DFT results

Task: estimate the DFT-PBEsol result for Zn$_3$BeS$_3$Se (space group No. 160).
Answer: bulk modulus 78 GPa

Q: What does MACE-MPA-0 (machine-learned potential) give for intermetallic Hf$_3$Co$_2$In$_3$ (space group No. 189)?
A: The bulk modulus is 122 GPa.

Q: What does DFT-PBEsol give for Al$_2$Cu$_2$Te$_3$Se (space group No. 5)?
A: The bulk modulus is 61 GPa.

Q: What does DFT-PBEsol give for zinc mercury sulfide (Zn$_4$HgS$_5$) (space group No. 160)?
A: The bulk modulus is 74 GPa.

Task: estimate the PET-OMat-S (machine-learned potential) result for titanium platinum silicide (TiPt$_6$Si$_4$) (space group No. 187).
Answer: bulk modulus 191 GPa

Task: estimate the DFT-PBEsol result for ZrTi3N2S2 (space group P3m1).
Answer: bulk modulus 196 GPa

Q: What does PET-MAD-S 1.6 (machine-learned potential) give for intermetallic Ag$_4$In (space group No. 12) (remark: doubtful)?
A: The bulk modulus is 77 GPa.

Q: What does DFT-HSE06 give for intermetallic Ir$_7$In (space group No. 225)?
A: The bulk modulus is 341 GPa.